Compound & Space group & Case & Method & Remark & Result \\
\hline
Pd₂Cu₂Zn & I4/mmm & - & PET-OMat-S (machine-learned potential) & - & formation energy -0.30 eV per atom \\
Cd₄Se₃S & P-43m & - & PET-OMAD-S+D3(BJ) (machine-learned potential) & - & mean κ_lat (T = 300 K) 5.477 W m⁻¹ K⁻¹; Tr(κ_L)/3 at room temperature with zero isotopic mass variance 5.596 W m⁻¹ K⁻¹ \\
InAl₇As₅Bi₃ & R3m & fixed InAl₇As₅Sb₃ cell & DFT-r2SCAN & - & lowest optical-branch frequency at the BZ center (negative for an imaginary mode) 22.90 1/cm \\
Ca₂ZnAuN & P4/mmm & - & BLYP & - & DOS near E_F (about ±0.2 eV) 0.594 states/eV per atom \\
HfSn₂S₄Se₂ & P-3m1 & - & rev-vdW-DF2 & without LO-TO splitting & ω_max(Γ) 322 1/cm \\
IrGa₂ & Immm & - & DFT-r2SCAN & - & DOS near E_F (about ±0.4 eV) 0.395 states/eV per atom; highest phonon frequency at q = 0 for the cell used in the calculation 214.7 1/cm \\
Ba₂AgCuBi₂ & P-6m2 & - & rev-vdW-DF2 & - & DOS near E_F (about ±0.2 eV) 0.068 states/eV per atom \\
MgY3N & Pm-3m & - & DFT-HSE06 & - & DOS near E_F (about ±0.2 eV) 0.844 states/eV per atom \\
Pd₂B & C2/m & fixed Ni₂B cell & HSEsol & - & theoretical band gap 0.00 eV \\
Pb₃GeSe₄ & P4/mmm & - & r2SCAN+SOC & - & average volume per atom 27.7 Å3/atom \\
Ga2AlSbAs2 & Cm & - & DFT-HSE06 & - & theoretical smallest direct gap 1.346 eV; hole effective mass (harmonic mean over directions) 0.162 m_0 \\
Pb₂GeSn & Pmm2 & pressure: 1.5 GPa & DFT-PBEsol & without LO-TO splitting & ω_max(Γ) 203 1/cm \\
Al & P-62m & - & DFT-HSE06 & doubtful: differences from other cells or methods may come from unequal k-meshes, smearings or other settings & DOS near E_F (about ±0.2 eV) 0.402 states/eV per atom \\
MgTa₂Ti & P4/mmm & - & EAM (force field) & - & C11 258.4 GPa; C12 16.68 GPa; C13 94.62 GPa; C33 178.5 GPa; C44 50.05 GPa \\
TiIrCo₂ & P4/mmm & fixed TiIrPt₂ cell & DFT (LDA) & - & DOS near E_F (about ±0.2 eV) 1.504 states/eV per atom; average Fermi velocity 2.234 10⁵ m/s; electron spin polarization in an energy window around E_F -49.10 %; highest spin moment of any atom 1.187 μB \\
TaNb2W2Mo & Amm2 & - & DFT-HSE06 & - & formation energy -0.08 eV per atom \\